Simulation summary

Formula  Symmetry  Case  Theory  Remark  Magnetization M [Bohr magnetons per atom]
TaRe2S5Se  P3m1  -  rVV10  -  0.1
Rh8CoNi  P2/m  -  hybrid DFT (HSE06)  doubtful: the cells may be in different spin or electronic states, so their differences needn't come from the stated change  0.5
V2MnRu2Ir  I4/mmm  -  MGGAC  not the ground state  0.9
Co4CuAgAl4  Pm  -  hybrid DFT (HSE06)  doubtful: the cell isn't fully relaxed  0.6
CoPd2Al3  P4/mmm  -  DFT (r2SCAN)  -  0.1
VSnS2Se2  P-3m1  -1% equibiaxial strain in (0001)  DFT (LDA)  -  0.2
CdCu2ZnO4  P-42m  -  HSEsol  -  0.2
CaInFeF6  P3m1  -  DFT-PBEsol  -  0.6
VSSe  P3m1  using the HfSSe cell parameters  r2SCAN+D3(BJ)  -  0.4
HfCo2Cu  P4/mmm  -  r2SCAN+SOC  -  0.2
CrCu3As2  P-4m2  -  DFT (LDA)  -  0.1
Ca2FeO3  Immm  -  DFT (r2SCAN)  -  0.7